Simulation summary

formula	case	functional	remark	result
a-InGaO (In:Ga = 2:1)	O atom (bonded to 3 In and 1 Ga; 3.73 Å from the defect) at an O vacancy (charge +2; the missing O was bonded to 1 In and 2 Ga; nearest metals Ga at 2.1 Å, In at 2.2 Å, Ga at 2.6 Å, Ga at 2.8 Å and In at 3.6 Å)	LAK on r2SCAN geometries	such values missed their lab check; a learned potential made the glass; includes a lasting rearrangement of the glass	quadrupole coupling C_Q of ¹⁷O 2.04 MHz
a-GaZnO (Ga:Zn = 2:1)	O atom (bonded to 2 Ga and 1 Zn; 2.78 Å from the defect) at an O vacancy holding two H (charge +2; as one H on metal and a hydroxyl; the missing O was bonded to 2 Ga and 2 Zn; nearest metals Ga at 1.7 Å, Ga at 2.3 Å, Zn at 2.4 Å, Zn at 2.5 Å and Ga at 3.5 Å)	DFT (r2SCAN)	such values missed their lab check; a learned potential made the glass	quadrupole coupling C_Q of ¹⁷O 4.71 MHz; field-gradient asymmetry η 0.29
a-In–Ga–Zn–O with cation ratio In:Ga:Zn = 2:3:1	O atom (bonded to 1 Ga and 3 Zn; 3.22 Å from the defect) at interstitial H (charge -1; as a hydroxyl; nearest metals Zn at 2.4 Å, Zn at 2.5 Å, In at 2.6 Å, Ga at 2.9 Å and Ga at 3.3 Å)	LAK on r2SCAN geometries	such values missed their lab check; a learned potential made the glass; metals trap two of the electrons, and in HSE06 such forms are almost never as stable as charge +1; includes a lasting rearrangement of the glass	quadrupole coupling C_Q of ¹⁷O 2.81 MHz
a-InGaO (In:Ga = 3:1)	O atom (bonded to 4 In; 3.28 Å from the defect) at interstitial H (charge -1; as H on metal; nearest metals In at 1.8 Å, In at 1.9 Å, Ga at 2.8 Å, In at 3.1 Å and In at 3.4 Å)	LAK on r2SCAN geometries	such values missed their lab check; a learned potential made the glass; usually not the lowest form at this charge	quadrupole coupling C_Q of ¹⁷O 2.79 MHz